Formula; Space group; System; Theory; γ_surf [J/m²]
ScTiNiSi2 (20-1) surface; C2/m; spin-restricted; r²SCAN; 1.50